formula	space group	case	method	remark	result
tetragonal YZrBi	I4/mmm	-	HSE06 hybrid DFT	-	DOS near EF (about ±0.4 eV) 0.808 states/eV per atom
monoclinic NbW2MoSe8	Cm	neutral Se vacancy defect (VSe) (site 7 of 8), simulation box of 24 atoms	GFN1-xTB (tight binding)	-	DOS near EF (about ±0.4 eV) 0.198 states/eV per atom
hexagonal TaNbC2	P-6m2	C-site Si (SiC) (next to 3 Nb and 2 Ta), 1 of 16 replaced	mBEEF	doubtful	DOS near EF (about ±0.4 eV) 0.365 states/eV per atom
triclinic Pt2NiPdS8	P-1	-	r2SCAN+rVV10	-	DOS near EF (about ±0.4 eV) 0.243 states/eV per atom; mixing enthalpy with respect to C2/m PtNiS4 and C2/m PtPdS4 2.097 meV per atom